Calculated properties

Within r2SCAN+rVV10//rev-vdW-DF2, Me-amd elimination, SiI3N(C(CH3)(NCH3))(CH3)* → Me-amd* + SiI3*, on Ni/Si-terminated NiSi(010) (b < a < c axis convention) (Me-amd: N,N'-dimethylacetamidinate) (remark: the same calculation in rev-vdW-DF2 missed its lab check; the path may rise further; only an estimate, as no saddle converged; further bonds break past the saddle) is found to have an E_TS relative to the gas-phase reactant of -1.78 eV.

The P_{N}–Fe_{Ga} complex in wurtzite gallium nitride (charge -1, Cs symmetry, local vibrational mode: the 3rd highest of 3, in a phonon gap) was studied in RPBE at r2SCAN's lattice (remark: its lab check passed, but had no case like this), where its ν_harm equals 451 cm⁻¹.

Within r2SCAN meta-GGA, a Ga atom (bonded to 3 O and 1 H; to 4 O without the defect; 1.65 Å from the defect) at an O vacancy holding one H (charge +1; as H on metal; the missing O was bonded to 3 Ga and 1 Zn; nearest metals Ga at 1.7 Å, Ga at 2.1 Å, Ga at 2.3 Å, Zn at 2.8 Å and Ga at 3.5 Å) in amorphous gallium zinc oxide with an atomic Ga:Zn ratio of 5:1 (remark: not checked against measurements; a learned potential made the glass; without the cell's charged background, about 0.2 eV higher per unit of positive charge; with the core hole its sign may differ) is found to have an initial-state Ga 1s core-level binding energy shift relative to the Ga average in the defect-free film of 0.64 eV and a change in the atom's initial-state Ga 1s binding energy on introducing the defect of 0.64 eV.

Within DFT (PBEsol), wurtzite GaN with Be on 4.17% of the cation sites and Hf on 4.17% of the cation sites (stress-free, one quasi-random Ga44Be2Hf2N48 cell) (remark: not checked against measurements) is found to have a longitudinal bulk acoustic wave velocity along the c axis, open circuit of 7.64 km s⁻¹.